## cubic yttrium oxide, Y-site Mn, Y site in a shell of 6 O, mean radius 2.28 Å, charge states +1 and 0 with net moments of 3 μB and 4 μB respectively
DFT (r2SCAN) results
remark: such values missed their lab check
Franck–Condon relaxation energy in charge state +1 after a vertical transition from charge state 0: 1.43 eV
HR factor, q = +1, starting at the q = 0 geometry: 32
effective phonon frequency ħΩ for charge state +1 in the +1/0 configuration coordinate diagram: 41 meV
Franck–Condon relaxation energy in charge state 0 after a vertical transition from charge state +1: 1.51 eV
HR factor, q = 0, starting at the q = +1 geometry: 43
effective phonon frequency ħΩ for charge state 0 in the +1/0 configuration coordinate diagram: 31 meV

## β-gallium oxide (C2/m), H in an interstitial position complexed with interstitial O, net magnetization 1 μB (q = 0), 0 μB (q = -1), metastable geometry for q = 0
HISS results
remark: one charge is never the lowest (negative U); such values missed their lab check
Franck–Condon relaxation energy in charge state 0 after a vertical transition from charge state -1: 1.77 eV
HR factor, q = 0, starting at the q = -1 geometry: 63
effective phonon frequency ħΩ for charge state 0 in the 0/-1 configuration coordinate diagram: 25 meV
Franck–Condon relaxation energy in charge state -1 after a vertical transition from charge state 0: 2.63 eV
HR factor, q = -1, starting at the q = 0 geometry: 65
effective phonon frequency ħΩ for charge state -1 in the 0/-1 configuration coordinate diagram: 38 meV

## ZrSiO4 (zirconium silicate) (I41/amd), Si vacancy, net magnetization 1 μB (q = -1), 0 μB (q = -2), metastable geometry for q = -1
DD-r²SCAN results
remark: one charge is never the lowest (negative U); such values missed their lab check
Franck–Condon relaxation energy in charge state -1 after a vertical transition from charge state -2: 1.85 eV
HR factor, q = -1, starting at the q = -2 geometry: 59
effective phonon frequency ħΩ for charge state -1 in the -1/-2 configuration coordinate diagram: 28 meV
Franck–Condon relaxation energy in charge state -2 after a vertical transition from charge state -1: 1.87 eV
HR factor, q = -2, starting at the q = -1 geometry: 44
effective phonon frequency ħΩ for charge state -2 in the -1/-2 configuration coordinate diagram: 38 meV

## wurtzite aluminum nitride, O in an interstitial position, net magnetization 1 μB (q = -1), 0 μB (q = -2), metastable geometry for q = -1
hybrid DFT (HSE06) results
remark: one charge is never the lowest (negative U); such values missed their lab check
Franck–Condon relaxation energy in charge state -1 after a vertical transition from charge state -2: 0.98 eV
HR factor, q = -1, starting at the q = -2 geometry: 20
effective phonon frequency ħΩ for charge state -1 in the -1/-2 configuration coordinate diagram: 42 meV
Franck–Condon relaxation energy in charge state -2 after a vertical transition from charge state -1: 1.61 eV
HR factor, q = -2, starting at the q = -1 geometry: 33
effective phonon frequency ħΩ for charge state -2 in the -1/-2 configuration coordinate diagram: 45 meV